Calculated properties

a learned potential, which relaxed it where DFT didn't predicts that CaPbBi2 (P4/mmm) has a volume after relaxation with a machine-learning potential only of 29.91 Å³/atom, an E_form (relaxed and evaluated with an ML potential) of -0.436 eV atom⁻¹ and an energy above the convex hull after relaxation with a machine-learned potential alone of 19 meV atom⁻¹.
a learned potential, which relaxed it where DFT didn't gives Zr2Mo (P-3m1) a volume after relaxation with a machine-learning potential only of 19.67 Å³/atom, an E_form (relaxed and evaluated with an ML potential) of 0.065 eV atom⁻¹ and an energy above the convex hull after relaxation with a machine-learned potential alone of 125 meV atom⁻¹.